Simulation summary

compound; space group; theory; remark; ΔHf [eV/atom]; experimental value
rhombohedral ZnSiO3; R32; GGA-PBEsol; -; -2.18; ZnSiO3 (phase not stated): formation enthalpy = -1260 kJ/mol (298 K)
monoclinic NbTaLuLaO8; P2; MACE-MPA-0 (machine-learned potential); -; -3.34; -
monoclinic As4SeO; Pc; MACE-MPA-0 (machine-learned potential); doubtful: it includes the strain energy of another functional's geometry; -0.14; -
Al2NP; Cm; PET-OMAD-S (machine-learned potential); -; -0.75; -
tetragonal Pb4C3Ge; P-4m2; r²SCAN; -; 1.18; -
rhombohedral AlGa2BAs4; R3m; PET-OMat-S (machine-learned potential); -; -0.14; -
orthorhombic Fe10Y9Si10; Immm; GGA-PBE; -; -0.60; -
monoclinic Hf3Si3P8; C2; GGA-PBE; doubtful: it includes the strain energy of another functional's geometry; -0.38; -